DFT results

| compound | symmetry | case | method | remark | result |
|---|---|---|---|---|---|
| Ge2SnSiO8 | Immm, No. 71 | neutral Ge vacancy (V_Ge), 36-atom simulation cell | RPBE | doubtful: the moment doesn't fit the electron count, so bands are partly filled on this k-mesh | total spin magnetic moment of the cell 1.592 μB; largest single-site spin moment (m_max) 0.350 μB |
| zinc-blende SiGe | F-43m | - | DFT (LDA) | - | V/N 21.1 Å³/atom |
| LaYSi | I4/mmm | (100) surface, 6.7 Å film | DFT-PBEsol | - | E_surf 1.08 J m-2 |
| Al4GaSb5 | R3m, No. 160 | - | DFT-PBEsol | - | lattice parameter along the a axis 4.349 angstrom; lattice parameter c 53.22 angstrom |